Simulation summary

HSE06 predicts that a (11-20) slab of Pb3SSeTe [P3m1] (6.6 Å slab) has an E_vac − E_CBM of 3.79 eV.